Simulation summary

Compound  Space group  Case  lab value  Method  Remark  Result
monoclinic Ga₂AlAs₃  Cm  Cm ordering, 50% unlike pairs  -  PET-OMat-S (machine-learned potential)  -  mean atomic volume 23.7 Å³/atom
monoclinic Na₂CoF₅  C2/c  -  -  PBE+U  -  calculated k-mesh bandgap (can be wider than the actual bandgap, values under 0.1 eV given as 0) 2.17 eV
tetragonal HfO₂ (hafnium(IV) oxide)  P4₂/nmc  external pressure of 9 GPa  HfO2 (phase not stated) at ambient pressure: band gap 5.68 eV (approximate value)  GW (G₀W₀@PBE)  -  calculated electronic band gap 6.29 eV
orthorhombic W₂MoSi₆  C222  +1.2% isotropic strain within the (100) plane  -  DFT-PBEsol  -  longest center-to-vertex distance in the Si coordination polyhedron 2.704 Å; out-of-plane strain ε_⊥ for the (100) orientation -0.578 %
tetragonal Ba₂ScTaO₆  P4/mmm  -  -  DFT-PBE  doubtful  hole effective mass m_h* harmonically averaged over directions 1.596 m0
CoNiSi  F-43m  on the lattice of PtNiSi  -  DFT-PBEsol  -  magnetization M 0.61 μB/atom
trigonal Zn₂SSe  P3m1  uniaxially strained by +1.5% along [112̄0]  -  PBEsol+D3(BJ)  -  elastic strain energy 1.033 meV/atom; longitudinal stress in uniaxial tension (+) or compression (−) 1.046 GPa
WMoSe₄  -  two-dimensional (2D) nanosheet  -  DFT-PBE  -  IP 5.23 eV